Task: estimate the r²SCAN result for Na₂H(BH₄) (space group #7).
Answer: bulk modulus 14 GPa